Calculated properties

LAK on r2SCAN geometries gives a Zn atom (bonded to 4 O; 3.72 Å from the defect) at an O vacancy holding one H (charge +1; as H on metal; the missing O was bonded to 1 Ga and 3 Zn; nearest metals Ga at 1.9 Å, Zn at 2.1 Å, Zn at 2.7 Å, Ga at 2.8 Å and Zn at 3.1 Å) in non-crystalline Ga-Zn oxide of metal composition Ga:Zn = 1:1 (remark: such values missed their lab check; a learned potential made the glass) a ⁶⁷Zn NQCC (C_Q) of -15.5 MHz.
r2SCAN molecular dynamics predicts that the recoil ejection of WF2 from the surface of initially adsorbate-free W(110) slab with F added at an areal density of 7.1 nm⁻² (outward-normal kick to the whole WF2 group incl. shared ligands, 10 W-W and 3 F-W bonds to the surface, W 1.55 Å below the highest atom, 0.85 nm² cell, 0 K, single trajectory at 12.25 eV recoil) has a force pulling the WF2 fragment back toward the surface at 16.32 fs of 5.21 eV/Å, a force pulling the WF2 fragment back toward the surface at 33.66 fs of 4.73 eV/Å, a force pulling the WF2 fragment back toward the surface at 54.76 fs of 3.24 eV/Å, a force pulling the WF2 fragment back toward the surface at 79.75 fs of 3.78 eV/Å, a force pulling the WF2 fragment back toward the surface at 108.87 fs of 2.04 eV/Å and a force pulling the WF2 fragment back toward the surface at 141.99 fs of 0.90 eV/Å.
r2SCAN gives a free-standing (010) slab, 1.45 nm thick, of SiTi (Pnma, No. 62) (thickness of 8 atomic planes) a relaxed interlayer distance between layers 1 and 2 from the top of 1.767 angstrom, a relaxed interlayer distance between layers 2 and 3 from the top of 1.833 angstrom and a relaxed interlayer distance between layers 3 and 4 from the top of 1.816 angstrom.
r2SCAN + one-dimensional multiphonon theory with HSE06 coupling predicts that Bi(Ga) in beta-Ga2O3 (C2/m, No. 12) (on Ga bonded to 6 O at 2.00 Å on average, magnetization 0 μB per cell at charge +2 and 1 μB per cell at charge +1) (remark: the host also self-traps holes; other routes probably dominate; the repulsion is overstated; such values missed their lab check badly, and real capture can be far faster) has a σ_p(T = 300 K) for direct multiphonon capture of a hole at a defect of charge +1 of 1e-21 cm².
RPBE ΔSCF on r2SCAN+rVV10 geometries gives a C atom (bonded to 3 H and C; one of 3 alike) of intact adsorbed tBuOH on uncovered (111) face of CoSi2 with a terminal silicon–cobalt–silicon trilayer (surface concentration Γ = 0.91 nm⁻²) (remark: not checked against measurements; the hole is probably overscreened in this small cell) a core-level C 1s binding-energy shift (relative to C bonded to 3 H and C in gaseous tBuOH, after adding the adsorbate-free surface's work function) of -0.20 eV.
optB86b-vdW on r2SCAN geometries predicts that vacancy-mediated Mn diffusion in CMo (P-6m2, No. 187) (substitutional on the C site, paired with V_C) (remark: the same calculation in r2SCAN missed its lab check) has an activation energy of diffusion at a fixed vacancy concentration of 2.15 eV.
HSE06 gives near-interface C_O in an a-HfO2/a-In3GaZn2O8 stack (in the amorphous In3GaZn2O8, 2.5 Å away from interface 1) (remark: one site in one model; a metastable level; the glass itself may hold the carrier; this method missed its lab check) a (-1/-2) charge transition level above the a-In3GaZn2O8 VBM of 2.26 eV.
r2SCAN predicts that the (10-10) facet of Pd2Si (P-62m, No. 189) (Fe2P-type structure, 16.8 Å slab, relaxed in the 1×1 cell, cut between atomic planes 1.49 Å apart, with Pd and Si outermost on one side and Pd on the other, on the side cut with Pd outermost, for the Pd atom 0.33 Å below the outermost atom) (remark: may depend on the slab's thickness; the slab may have begun to change phase, so it may depend on the thickness) has an outward displacement from the ideal bulk position of -0.64 angstrom, a displacement parallel to the surface from the ideal bulk site of 0.30 angstrom, a QTAIM atomic charge of -0.51 e and a d_min(Pd-Si) of 2.38 angstrom.
r2SCAN on HSE06 geometries predicts that the (Ca(Hf) + W(Hf)) complex in monoclinic HfO2 (P21/c, No. 14) (charge -2, spin 1, about C1 symmetry, nucleus: O with 2 Hf at 2.04 to 2.09 Å and 1 W at 2.07 Å, 2.07 Å from the atom with the most spin) (remark: in a test radical the isotropic part was over 25% off the all-electron value) has a ¹⁷O A_iso of -1.97 MHz and an electron–nuclear dipolar coupling constant T for ¹⁷O (A∥ = A_iso + 2T) of -2.48 MHz.
HSE06 predicts that the (Mg(Si) + O(C)) complex in 4H-CSi (4H polytype, charge +1, spin 1/2, on the hexagonal site of C and the quasi-cubic site of Si, about C1 symmetry, nucleus: Si with 4 C at 1.86 to 1.90 Å, 1.86 Å from the atom with the most spin) (remark: the isotropic part lacks core polarization) has a ²⁹Si principal hyperfine coupling constant (smallest in magnitude) of 24.8 MHz, a ²⁹Si principal hyperfine coupling constant (intermediate in magnitude) of 27.2 MHz and a silicon-29 hyperfine interaction along the principal axis of strongest coupling of 27.8 MHz.
r2SCAN gives Ir(In) in InP (most stable configuration of each charge state) (remark: the spin is unsure) a (0/-) charge transition level above the VBM of 0.85 eV, a pressure coefficient of the (0/-1) transition level relative to the valence band maximum of 6 meV/GPa and a pressure coefficient of the (0/-1) transition level relative to the conduction band, as depth below the CBM of 79 meV/GPa.
PBEsol on HSE06 geometries gives the (Al(Sn) + F(O)) complex in rutile O2Sn (P42/mnm, No. 136) (charge +1, spin 1/2, about Cs symmetry, nucleus: O with 1 Al at 2.04 Å and 2 Sn at 2.24 Å, with the most spin) a ¹⁷O A_iso of -19.6 MHz, an electron–nuclear dipolar coupling constant T for ¹⁷O (A∥ = A_iso + 2T) of -68.8 MHz, a ¹⁷O quadrupole coupling constant of -3.57 MHz and a site spin magnetisation (Voronoi-cell integration) of 0.478 electrons.
r2SCAN+rVV10 gives the band of the bend of CH bonded to two C and Rh (mixed with the C-C stretch of CH bonded to two C and Rh; the 3rd highest in wavenumber of 6 such; 2 modes per cell) at the reacting site before the step C5H5* + H* → CpH (earlier: CpH dissociates at a bond to H) on clean Rh(111) surface (lateral cell size 1.0 nm²) (remark: such values missed their lab check in r2SCAN+rVV10) a ν̃_harm of the band's lowest-wavenumber component of 1044 cm-1 and a harmonic wavenumber of the highest mode in the band of 1056 cm-1.
r2SCAN-D4//ωB97X-D3(BJ) gives the bimolecular gas-phase abstraction step GeH3 + ScCl3 → GeH3Cl + ScCl2 (remark: the same calculation in ωB97M-V missed its lab check on transition metals' reaction enthalpies) an enthalpy change of the reaction at 298 K of 109.0 kJ mol⁻¹.
PBEsol on HSE06 geometries gives Sc(Hf) in hafnon (HfO4Si) (charge 0, spin 1/2, about C1 symmetry, nucleus: O with 1 Si at 1.63 Å, 1 Sc at 2.17 Å and 1 Hf at 2.20 Å, 2.62 Å from the atom with the most spin) (remark: a lower, rearranged state exists) a ¹⁷O A_iso of -3.25 MHz, an electron–nuclear dipolar coupling constant T for ¹⁷O (A∥ = A_iso + 2T) of -2.78 MHz and a site spin magnetisation (Voronoi-cell integration) of 0.016 electrons.
DD-r2SCAN predicts that Ti(Zr) in monoclinic O2Zr (P21/c, No. 14) (total magnetization (μB): 0 for q = 0, 1 for q = -1) (remark: the host also self-traps holes; such values missed their lab check) has a vertical emission energy for recombination of a valence band hole with the defect in charge state -1 of 2.97 eV and a vertical absorption energy for exciting a valence band electron to the defect at charge 0 of 5.10 eV.
r2SCAN gives GaP (F-43m) with C replacing 1.56% of the Ga atoms (3.9×10²⁰ cm⁻³) (periodic charge-neutral doping, pristine r2SCAN lattice constants, SOC not included) (remark: not checked against measurements) a ΔE_VBM (doped minus undoped, host cores aligned) of -0.012 eV, a band-unfolding weight of the VBM state of 98 %, an atom-projected weight of C at the valence band edge E_V of 0.2 %, a shift of the conduction band minimum on doping, referenced to the host atomic cores of -0.047 eV, an unfolded weight at the conduction band edge E_c of 66 % and a C character at the bottom of the conduction band of 4.4 %.
r2SCAN+rVV10 gives AlMe2(OiPr) adsorbed on bare In0.5Ga0.5As(110) (coverage 0.51 × 10¹⁴ cm⁻², molecular state) (remark: the alloy is an ordered stand-in) a shortest Al_ads–As_surf bond distance of 2.58 angstrom, a shortest O_ads–Ga_surf bond distance of 2.02 angstrom, a largest change in aluminum-oxygen bond length on adsorption of 0.152 angstrom, a largest change in carbon-oxygen bond length on adsorption of 0.058 angstrom and a largest change in aluminum-carbon bond length on adsorption of 0.047 angstrom.
PBEsol gives a single Co adatom on Ta(110) with 0.25 ML Ni substituted into the top layer (remark: the same calculation in r2SCAN+rVV10 missed its lab check on metal adatoms; the adatom is metastable, as it's lower once it enters or rearranges the surface; the adatom is partly embedded, or the surface buckles under it; functionals disagree on its spin; the added element's arrangement is assumed) an energy change on adsorbing an isolated atom on the surface (negative if bound) of -5.420 eV.
rev-vdW-DF2 predicts that a 4-atom Sn cluster on Si(100)-(2×1), with one H on each dimer atom (unreacted with the surface) (remark: the same calculation in r2SCAN+rVV10 missed its lab check; rests on an intact structure that is metastable against reacting with the surface) has a relative energy of the upright or heaped isomer with respect to the flat-lying isomer of -0.03 eV.
LAK on r2SCAN geometries predicts that an O atom (bonded to 2 In and 1 Ga; 3.07 Å from the defect) at interstitial H (charge +1; as a hydroxyl; nearest metals Ga at 2.2 Å, Ga at 2.4 Å, Ga at 2.7 Å, Ga at 2.7 Å and Ga at 2.8 Å) in non-crystalline In-Ga oxide of metal composition In:Ga = 1:2 (remark: such values missed their lab check; a learned potential made the glass; includes a lasting rearrangement of the glass) has a ¹⁷O quadrupole coupling C_Q (eQV_zz/h) of 4.89 MHz.
HSE06 predicts that oxygen vacancy in amorphous mixed In–W oxide, metal ratio In:W = 14:1 (mean of the values at the individual sites) (remark: a learned potential made the glass; not checked against measurements; the RPA puts such levels lower in energy; single trapped electrons weren't searched, and may be lower in hybrids; some of its traps are shallow in r2SCAN, and may ionise in a larger cell; leaves out sites that trap nothing; at some sites another trap is over 1 eV lower) has a (2+/0) charge transition level below the CBM of -0.62 eV, an E_c − E(+2/0), both charge states taken after any downhill hop of -0.75 eV and a +2/0 charge transition level below the conduction-band edge, without any site change between charge states of -0.23 eV.
HSE06 on r2SCAN geometries predicts that 1.56 at.% Mg-substituted Ge (Fd-3m, impurity density 6.8×10²⁰ cm⁻³) (periodic neutral impurities, r2SCAN lattice of the undoped host, spin-orbit coupling neglected, conduction band minimum taken at the L point) (remark: not checked against measurements) has a dopant scattering strength for holes 0.38 eV from the band edge at scattering vector 0.55 Å⁻¹, as rms matrix element times cell volume of 170 eV Å³.
r2SCAN+rVV10 gives one NO molecule in amorphous SiO2 (low density) (at the bottleneck of one simulation cell, centered 2.93 Å from the nearest atom of the unperturbed glass, shortest guest–host contact N···O 2.95 Å) (remark: not checked against measurements; the glass is a bond-switching model; the search can miss sites where the gas takes an electron or reacts; what the saddle joins is unconfirmed; the top is approximate, as no saddle converged) an E_a for permeation (highest transition state on the easiest route through the glass vs. the free gas) of -0.20 eV, a diffusion energy barrier ΔE_diff (top of the easiest pathway through the glass, with the lowest-energy site as zero) of 0.11 eV and a change in the permeation barrier due to zero-point motion of 0.02 eV.
HSE06 gives Zn on Nb's site in B-Nb2O5 (C2/c) a maximum stable charge state, q_max of 3 e and a lower limit of the stable charge states of -3 e.
r2SCAN gives Ga at the coincidence interface of Cu(111) with Ta-terminated WC-type TaN(0001) (one solute atom per 0.66 nm², matched at 4:3 surface cells, rotated by 30°, TaN strained by -0.6% and -0.6%) (remark: not checked against measurements; an idealized interface, with no sites tried inside the TaN; the host has moments that may be an artifact; the conductor would break within itself first) an E_seg^FS, solute from a bulk substitutional site in Cu to the TaN fracture surface (negative = binding) of -0.34 eV.
r2SCAN gives a Zn atom (bonded to 4 O; 3.58 Å from the defect) at an O vacancy holding one H (charge -1; as H on metal; the missing O was bonded to 2 Ga and 1 Zn; nearest metals Ga at 1.7 Å, Zn at 1.9 Å, Ga at 2.5 Å, Zn at 3.2 Å and Ga at 3.3 Å) in amorphous In-Ga-Zn-O (In:Ga:Zn = 1:3:6) (remark: such values missed their lab check; a learned potential made the glass; it may ionize in a larger cell; metals trap two of the electrons, and in HSE06 such forms are almost never as stable as charge +1) a ⁶⁷Zn NQCC (C_Q) of -19.4 MHz and a quadrupole asymmetry parameter η of 0.86.
DD-r2SCAN gives Sc on Al's site in rhombohedral LaAlO3 (R-3c) (net spin 1 μB at charge +1 and 0 μB at charge 0) a (+/0) charge transition level above the VBM of 0.54 eV and a (+/0) charge transition level below the CBM of 5.70 eV.
HSE06 on r2SCAN geometries predicts that a Ga atom (bonded to 5 O; to 4 O without the defect; 3.71 Å from the defect) at an O vacancy holding two H (charge +2; as one H on metal and a hydroxyl; the missing O was bonded to 2 Ga and 1 Zn; nearest metals Ga at 1.8 Å, Ga at 1.9 Å, Zn at 2.6 Å, Ga at 2.9 Å and Ga at 3.7 Å) in amorphous In-Ga-Zn-O (In:Ga:Zn = 1:4:1) (remark: such values missed their lab check; a learned potential made the glass) has a ⁷¹Ga NMR quadrupolar coupling parameter C_Q of 18.0 MHz.
r2SCAN + transition-state theory with a kT/h prefactor predicts that a Si dangling bond backed by two C and one N near the nitrided SiO2/4H-SiC(11-20) interface (0.6 Å into the 4H-SiC from interface 1, total charge 0, reaction: Si-H + NH3 → Si-NH2 + H2) (remark: one path at one site in one model; the bonds that change differ from those named; not checked against measurements) has a log10 of the ZPE-corrected forward rate constant in s⁻¹ at 125 °C of 2.0, a log10 of the ZPE-corrected forward rate constant in s⁻¹ at 400 °C of 6.7, a zero-point-corrected log10 of the reverse reaction rate in s⁻¹ at 125 °C of -9.0 and a zero-point-corrected log10 of the reverse reaction rate in s⁻¹ at 400 °C of 0.2.
collision-limit rate theory on PBE0-D3(BJ)//ωB97X-D3(BJ) predicts that the gas-phase ligand-exchange reaction Ta(CH3O)5 + SiH3N(CH3)2 → Ta(N(CH3)2)(CH3O)4 + SiH3OCH3 (remark: not checked against measurements; no saddle was found, and the real rate may be far lower) has an upper bound on log10 k_HPL at 100 °C (k in cm³/molecule/s) of -11.2, an upper bound on log10 k_HPL at 200 °C (k in cm³/molecule/s) of -11.0, an upper bound on log10 k_HPL at 300 °C (k in cm³/molecule/s) of -10.8 and an upper bound on log10 k_HPL at 400 °C (k in cm³/molecule/s) of -10.7.
r2SCAN+rVV10 predicts that the band of the symmetric C-H stretch of CH3 bonded to N (3 modes per cell) at the reacting site before the step N-Hf(NH2)(NMe2)2* + NH3 → N-Hf(NH2)2(NMe2)* + HNMe2 (earlier: Hf(NMe2)4 binds at N-H and loses NMe2 as HNMe2, then NH3 replaces the grafted group's NMe2 with NH2, releasing HNMe2) on β-Si3N4(0001) with surface densities of 6.0 nm⁻² for NH2 and 6.0 nm⁻² for NH (lateral cell size 1.5 nm²) (remark: such values missed their lab check in r2SCAN+rVV10) has a harmonic band position averaged over modes with intensities as weights of 2903 cm-1, a band position with Morse anharmonic correction of 2768 cm-1 and a ν̃_harm with H replaced by ²H of 2088 cm-1.